Q: What does HISS give for carbon incorporated on the oxygen sublattice (C_{O}) in hexagonal lanthana (spin magnetic moments of 0 and 1 μB in charge states +6 and +5, respectively, metastable in charge state +5) (remark: it has rearranged away from the named sites; one charge is never the lowest (negative U); an unsure charge correction; such values missed their lab check)?
A: The vertical emission energy for radiative electron capture at charge state +6 is 1.03 eV and the optical ionization energy (vertical) for electron detrapping from charge +5 is 3.47 eV.

Task: estimate the HSE06 result for Sc on Hf's site next to a vacancy of O in monoclinic HfO2 in P21/c (on the O site with 3 Hf neighbours at a mean 2.08 Å, net spin 1 μB at charge 0 and 0 μB at charge -1, in a metastable form at charge -1) (remark: the host also self-traps holes; such energies were too low in their lab check).
Answer: vertical emission energy for radiative hole capture at charge state -1 3.59 eV and Franck-Condon photoionization energy for hole release from charge 0 5.53 eV

Q: What does DD-r2SCAN give for a pair made of the oxygen vacancy and an interstitial hydrogen atom (V_{O}–H_{i}) in ordered Hf0.5Zr0.5O2 in Pc (O position, neighbour shell 2 Hf + 2 Zr averaging 2.19 Å, spin moment 0 μB at q = -1, 1 μB at q = -2, metastable at q = -2) (remark: the host also self-traps holes; such values missed their lab check)?
A: The vertical emission energy for radiative hole capture at charge state -2 is 4.83 eV.

Q: What does HISS give for Ir on In's site in bixbyite In2O3 in Ia-3 (on the In site with 6 O neighbours at a mean 2.18 Å, net spin 1 μB at charge +1 and 0 μB at charge 0) (remark: the host also self-traps holes; such values missed their lab check)?
A: The vertical emission energy for radiative hole capture at charge state 0 is 1.76 eV and the Franck-Condon photoionization energy for hole release from charge +1 is 3.37 eV.

Q: What does r2SCAN give for substitutional niobium (Nb_{C}) in carbon in Fd-3m (total magnetization (μB): 0 for q = +1, 1 for q = 0) (remark: such energies were too low in their lab check)?
A: The vertical emission energy for radiative electron capture at charge state +1 is 1.64 eV, the optical ionization energy (vertical) for electron detrapping from charge 0 is 2.91 eV, the vertical emission energy for radiative hole capture at charge state 0 is 1.45 eV and the Franck-Condon photoionization energy for hole release from charge +1 is 2.72 eV.

Q: What does HISS give for platinum incorporated on the aluminum sublattice (Pt_{Al}) in α-aluminum oxide in R-3c (total magnetization (μB): 0 for q = +1, 1 for q = 0) (remark: such values missed their lab check)?
A: The vertical emission energy for radiative electron capture at charge state +1 is 3.02 eV, the optical ionization energy (vertical) for electron detrapping from charge 0 is 6.56 eV, the vertical emission energy for radiative hole capture at charge state 0 is 2.89 eV and the Franck-Condon photoionization energy for hole release from charge +1 is 6.42 eV.

Q: What does HSE06 give for germanium incorporated on the magnesium sublattice (Ge_{Mg}) in periclase (magnesium oxide) (total magnetization (μB): 1 for q = +1, 0 for q = 0) (remark: one charge is never the lowest (negative U); such energies were too low in their lab check)?
A: The vertical emission energy for radiative electron capture at charge state +1 is 1.23 eV, the optical ionization energy (vertical) for electron detrapping from charge 0 is 4.37 eV, the vertical emission energy for radiative hole capture at charge state 0 is 2.17 eV and the Franck-Condon photoionization energy for hole release from charge +1 is 5.31 eV.

Task: estimate the DD-r2SCAN result for copper incorporated on the zirconium sublattice (Cu_{Zr}) in monoclinic zirconium dioxide (total magnetization (μB): 1 for q = 0, 0 for q = -1) (remark: the spin is unsure; a lower electronic state was found; the host also self-traps holes; such values missed their lab check).
Answer: vertical emission energy for radiative hole capture at charge state -1 0.20 eV and Franck-Condon photoionization energy for hole release from charge 0 3.01 eV

Task: estimate the DD-r2SCAN result for P on N's site next to interstitial F in wurtzite GaN in P63mc (net spin 1 μB at charge +2 and 0 μB at charge +1, in a metastable form at charge +1) (remark: it has rearranged away from the named sites; one charge is never the lowest (negative U); such values missed their lab check).
Answer: vertical emission energy for radiative electron capture at charge state +2 1.16 eV, optical ionization energy (vertical) for electron detrapping from charge +1 2.59 eV, vertical emission energy for radiative hole capture at charge state +1 1.10 eV and Franck-Condon photoionization energy for hole release from charge +2 2.53 eV

Task: estimate the HSE06 result for a pair made of substitutional tellurium and an interstitial oxygen atom (Te_{Si}–O_{i}) in diamond cubic silicon in Fd-3m (total magnetization (μB): 0 for q = +2, 1 for q = +1) (remark: such energies were too low in their lab check).
Answer: vertical emission energy for radiative electron capture at charge state +2 0.34 eV, optical ionization energy (vertical) for electron detrapping from charge +1 0.40 eV, vertical emission energy for radiative hole capture at charge state +1 0.74 eV and Franck-Condon photoionization energy for hole release from charge +2 0.80 eV

Task: estimate the DD-r2SCAN result for Tc on Si's site in beta-Si3N4 in P63/m (net spin 1 μB at charge -2 and 0 μB at charge -3, in a metastable form at charge -2) (remark: one charge is never the lowest (negative U); such values missed their lab check).
Answer: vertical emission energy for radiative electron capture at charge state -2 2.16 eV, optical ionization energy (vertical) for electron detrapping from charge -3 3.72 eV, vertical emission energy for radiative hole capture at charge state -3 3.23 eV and Franck-Condon photoionization energy for hole release from charge -2 4.79 eV

Q: What does r2SCAN give for Mg on Si's site next to P on C's site in 4H-SiC in P63mc (on the quasi-cubic site of C and the quasi-cubic site of Si, net spin 2 μB at charge +1 and 1 μB at charge 0) (remark: the spin is unsure; such energies were too low in their lab check)?
A: The vertical emission energy for radiative electron capture at charge state +1 is 2.21 eV and the Franck-Condon photoionization energy for hole release from charge +1 is 0.40 eV.

Q: What does HISS give for a pair made of phosphorus incorporated on the silicon sublattice and phosphorus incorporated on the silicon sublattice (P_{Si}–P_{Si}) in low quartz (silica) (total magnetization (μB): 1 for q = +1, 0 for q = 0) (remark: one charge is never the lowest (negative U); such values missed their lab check)?
A: The vertical emission energy for radiative electron capture at charge state +1 is 1.87 eV, the optical ionization energy (vertical) for electron detrapping from charge 0 is 6.75 eV, the vertical emission energy for radiative hole capture at charge state 0 is 2.22 eV and the Franck-Condon photoionization energy for hole release from charge +1 is 7.10 eV.

Task: estimate the HISS result for palladium incorporated on the titanium sublattice (Pd_{Ti}) in rutile titanium dioxide in P42/mnm (total magnetization (μB): 0 for q = 0, 1 for q = -1) (remark: depends on the cell's size; the host also self-traps holes; such values missed their lab check).
Answer: vertical emission energy for radiative hole capture at charge state -1 1.06 eV and Franck-Condon photoionization energy for hole release from charge 0 3.34 eV